Simulation summary

ωB97M-V//ωB97X-D3(BJ) predicts that the gas-phase dissociative ionization e⁻ + SiHI → SiH⁺ + I + 2 e⁻ (remark: not checked against measurements) has a thermodynamic threshold energy at 0 K of 10.71 eV.